Computed values

crystal; case; method; remark; trap-limited defect diffusivity at 100 °C as log10(D in cm²/s), EF at the CBM, trapping in charge state 0; trap-limited defect diffusivity at 200 °C as log10(D in cm²/s), EF at the CBM, trapping in charge state 0; trap-limited defect diffusivity at 300 °C as log10(D in cm²/s), EF at the CBM, trapping in charge state 0; trap-limited defect diffusivity at 400 °C as log10(D in cm²/s), EF at the CBM, trapping in charge state 0
oxygen vacancy (V_O) in amorphous indium gallium zinc oxide with In:Ga:Zn = 1:1:2; 162-atom supercell, sample 4; r2SCAN + transition-state theory; "a learned potential made the glass; not checked against measurements; corrected for the glass's own relaxation"; -18.3; -14.6; -12.3; -10.8